Relaxed structures from a DFT study of the gas-phase silylation YCp3 + SiH4 → Y(SiH3)Cp2 + CpH

They can include metastable forms and fragments. Learned potentials proposed many of the starting structures.

A free molecule (10 C, 13 H, 1 Si and 1 Y atoms, singlet), relaxed in ωB97X-D3(BJ):
25
pbc="F F F"
Y 0.044 0.124 0.012
C -2.113 0.774 -1.283
H -2.053 0.924 -2.363
C -1.95 1.777 -0.29
H -1.72 2.829 -0.463
C -2.138 1.171 0.976
H -2.079 1.681 1.939
C -2.417 -0.206 0.769
H -2.632 -0.943 1.546
C -2.406 -0.45 -0.628
H -2.604 -1.407 -1.114
C 0.777 -1.988 -1.299
H 0.211 -2.274 -2.188
C 0.519 -2.423 0.027
H -0.282 -3.097 0.336
C 1.499 -1.845 0.874
H 1.585 -1.993 1.953
C 2.365 -1.054 0.075
H 3.226 -0.486 0.427
C 1.917 -1.145 -1.268
H 2.38 -0.655 -2.127
Si 1.659 2.33 0.869
H 2.803 2.641 -0.062
H 1.037 3.676 1.114
H 2.373 2.041 2.166

The products' complex (15 C, 19 H, 1 Si and 1 Y atoms, singlet), relaxed in ωB97X-D3(BJ):
36
pbc="F F F"
Y 0.388 0.048 0.12
C 2.707 -0.632 -0.864
H 3.515 0.091 -0.758
C 2.361 -1.64 0.07
H 2.851 -1.831 1.025
C 1.267 -2.373 -0.457
H 0.79 -3.235 0.01
C 0.928 -1.806 -1.707
H 0.152 -2.168 -2.381
C 1.813 -0.722 -1.957
H 1.832 -0.095 -2.85
C 1.736 2.2 0.697
H 2.421 2.595 -0.054
C 2.054 1.255 1.706
H 3.024 0.78 1.855
C 0.897 1.04 2.491
H 0.813 0.368 3.345
C -0.14 1.856 1.974
H -1.156 1.906 2.367
C 0.38 2.579 0.873
H -0.153 3.328 0.285
C -1.471 1.505 -1.643
H -0.975 2.421 -1.972
C -1.439 0.309 -2.285
H -0.923 0.09 -3.22
C -2.326 -0.665 -1.55
H -3.186 -0.937 -2.192
C -2.799 0.124 -0.358
H -3.442 -0.283 0.424
C -2.33 1.391 -0.442
H -2.533 2.204 0.254
Si -1.061 -1.705 1.82
H -0.195 -2.505 2.76
H -1.874 -2.784 1.138
H -1.845 -1.619 -1.275
H -2.079 -1.09 2.75
